According to r2SCAN meta-GGA, a sheet of SnSe2 (on the lattice of SnS2) has a softest optical mode frequency at q = 0 (negative if unstable) of 116.2 cm^-1.
According to DFT (PBE), beta′-NbRu (uniaxially strained by -1% along [110]) has a softest optical mode frequency at q = 0 (negative if unstable) of 133.2 cm^-1.
According to DFT (PBE), cubic dilithium sulfide (+3.6% biaxial strain parallel to (110), zero out-of-plane strain) has a softest optical mode frequency at q = 0 (negative if unstable) of 257.0 cm^-1 and a mean high-frequency relative permittivity of 3.844.
At the DFT (PBE) level, HgZnTe2 (space group P3m1) shows a softest optical mode frequency at q = 0 (negative if unstable) of 27.67 cm^-1.